1. SrInB₂O₆ in R3̄, silicon incorporated on the boron sublattice, substituted fraction x = 1/8: HSE06 density of states within about 0.4 eV of the Fermi level 0.333 states/eV per atom
2. Ba2AgGa4Ge3 in P-4m2, neutral Ga vacancy (site 1 of 3), 30-atom cell: LDA density of states within about 0.4 eV of the Fermi level 0.349 states/eV per atom